First-principles data

We ran r²SCAN, Reuss's bound at 300 K on Ta4Os2C (Fd-3m) and found that its r2SCAN-calculated K_Reuss at 300 K is 285.5 GPa.
When LaAg3O6 (lanthanum silver oxide) (C2/m, #12) is calculated with r²SCAN, the ΔE_f is -1.00 eV per atom.